Simulation summary

With DFT-r2SCAN, we obtain for TbTh3 [Pm-3m] a calculated density of 11.06 g cm⁻³, a ΔE vs. competing phases of 51 meV/atom and a Fermi-level density of states of 1.32 per eV per atom. Calculations on CaMo2O4 [Fd-3m] with r2SCAN+U+rVV10 yield a calculated density of 5.19 g cm⁻³ and a ΔE vs. competing phases of 56 meV/atom. With B3LYP, we obtain for LuIn7Ga24O48 [Cm] a calculated density of 5.79 g cm⁻³ and a ΔE vs. competing phases of 94 meV/atom. Calculations on BaBi3 [C2/m] with DFT-r2SCAN yield a calculated density of 8.27 g cm⁻³, a ΔE vs. competing phases of 18 meV/atom, a cohesive energy of 2.80 eV per atom and a Fermi-level density of states of 0.21 per eV per atom.